DFT results

amorphous In-Ga-Zn-O (In:Ga:Zn = 4:1:1), nearest metal to an H on metal at an O vacancy holding one H (charge +1) by HSE06 ΔSCF on r²SCAN geometries (remark: not checked against measurements; a learned potential made the glass; some sites include a lasting rearrangement of the glass) -> 1-standard-deviation spread of the In 3d XPS chemical shift over the 14 sites at which that atom is indium 0.16 eV